Calculated properties

Measurements on unstrained Cu2ZnSiS4 (orthorhombic, wurtzite-derived, Pmn21) find a band gap of 2.94 eV.
Q: What does r2SCAN+D3(BJ) give for wurtzite-kesterite copper zinc silicon sulfide (+2% uniaxial strain along [100])?
A: The theoretical energy gap is 2.02 eV.

Task: estimate the DD-RSH-CAM+SOC result for AsRhTe [Pca2$_1$].
Answer: theoretical energy gap 0.66 eV

Task: estimate the TASK result for Sn3STe3Se2 [P1].
Answer: theoretical energy gap 0.00 eV

Task: estimate the vdW-DF-cx result for In$_2$LiS$_2$Sb [I$\bar{4}$m2].
Answer: theoretical energy gap 0.00 eV